- tetragonal RuIr3 (P4/mmm, #123), neutral ruthenium vacancy (V_Ru), periodic cell with 32 atoms: SG4 N(E) within ~0.4 eV of EF 0.957 states/eV per atom
- YAuSi (P63/mmc), neutral Y vacancy, 24-atom cell: rev-vdW-DF2 N(E) within ~0.4 eV of EF 0.518 states/eV per atom
- triclinic Pt4SSe5Te2 (P1, #1), neutral selenium on the platinum site (Se_Pt) (site 4 of 4), periodic cell with 24 atoms: HSE06 N(E) within ~0.4 eV of EF 0.172 states/eV per atom
- tetragonal Ta8SeS3 (I4mm, #107): mBEEF N(E) within ~0.4 eV of EF 0.501 states/eV per atom